Computed values

formula & space group & case & functional & remark & result \\
\hline
tetragonal ZnHg$_{2}$Pb$_{2}$S$_{5}$ & #119 & - & r2SCAN & without LO-TO splitting & highest zone-center phonon 275 cm-1 \\
cubic Cu$_{3}$AsS$_{4}$ & #215 & - & r2SCAN & - & density of states within about 0.2 eV of the Fermi level 0.277 states/eV per atom \\
CaF2-type NiSi$_{2}$ & - & +2% biaxial strain in the (001) plane, other dimensions held & GFN1-xTB (tight binding) & without LO-TO splitting & highest zone-center phonon 169 cm-1 \\
trigonal Al$_{2}$In$_{2}$PAs$_{3}$ & #156 & +2.4% biaxial strain in the (10-10) plane & r2SCAN & - & energy relative to the unstrained cell 12.07 meV/atom; mean in-plane stress, positive in tension 3.152 GPa \\
orthorhombic SnZn$_{2}$BaGe & #44 & - & PBEsol & - & density of states within about 0.2 eV of the Fermi level 0.245 states/eV per atom; Drude plasma energy (mean over directions) 3.234 eV; resistivity times mean free path, ρλ (mean over directions) 31.33 10⁻¹⁶ Ω m² \\
Ti2ZnGa5 & Cmmm & - & HSE06 & - & lowest optical phonon at the zone centre (negative if imaginary) 78.80 cm⁻¹ \\
hexagonal InScSe$_{2}$ & #194 & +2% biaxial strain in the (0001) plane, other dimensions held & PBEsol & doubtful: the gap is so narrow that the bands may be crossed or inverted & calculated smallest direct gap 0.684 eV \\
cubic TiC & - & +2% uniaxial strain along [111] & GFN1-xTB (tight binding) & without LO-TO splitting & highest zone-center phonon 376 cm-1 \\
Cu2InGaO4 & C2/m & - & PET-OMAD-S (machine-learned potential) & without LO-TO splitting & highest zone-center phonon 672 cm-1 \\
cubic Al$_{4}$Sb$_{3}$As & #221 & - & LDA & - & highest zone-centre vibration of the computed cell 238.9 cm⁻¹ \\
Ti2TaCN2 & Imm2 & - & r2SCAN & - & density 8.669 g/cm³; mean distance to the nearest neighbour 2.129 Å; lattice constant a 3.064 Å; lattice constant b 4.294 Å; lattice constant c 9.221 Å; mean distance from the Ta site to its 6 nearest neighbours 2.171 Å \\
trigonal Cu$_{3}$Mg$_{2}$Sb & #164 & - & r²SCAN+SOC & - & density of states within about 0.2 eV of the Fermi level 0.264 states/eV per atom \\
CsTlGeCl5Br & Imm2 & - & MVS & - & calculated band gap 2.49 eV \\
CuSnO3 & Pnma & - & r2SCAN & without LO-TO splitting & highest zone-center phonon 696 cm-1 \\
tetragonal CdRh$_{5}$ & #123 & +2.4% uniaxial strain along [110], other dimensions held & r2SCAN & - & lowest optical phonon at the zone centre (negative if imaginary) 75.14 cm⁻¹ \\
monoclinic Au$_{2}$RbCs$_{3}$P$_{2}$ & #6 & - & r²SCAN+D4+SOC & - & hole mass (harmonic mean over directions) 1.002 m_e \\